Computed values

## Li2BaMgAsPO8 [P3], Hg_Li center (site 1 of 2), 16.7% Hg
DFT (PBE) results
net spin moment of the cell: 0.996 μB
largest spin moment on one atom: 0.181 μB